First-principles data

## monoclinic H4SnN2F2 in C2/m
rVV10 results
remark: without LO-TO splitting
highest zone-center phonon frequency: 3374 cm-1

## tetragonal CrRh4 in I4/m
PBEsol results
lowest optical phonon at the zone centre (negative if imaginary): 164.4 cm⁻¹